* non-crystalline SiO2 carrying 4.1 OH per nm² of surface, C atom (in C12H33HfN4; bonded to 2 H, N and C; C-N 1.46 Å, C-C 1.53 Å; one of 3 alike) of reacted Hf(NEtMe)4 (turned into C12H33HfN4 (with H from the slab, on O)), at a coverage of 0.69/nm²: r²SCAN ΔSCF on r²SCAN+rVV10 geometries (remark: its lab check passed, but had no case like this; one small patch, and a learned potential made the glass; the surface is metastable, as it has a lower form; other products may be lower) core-level C 1s binding energy (from the vacuum level of the adsorbate-free surface, calibrated to one measured line) 290.20 eV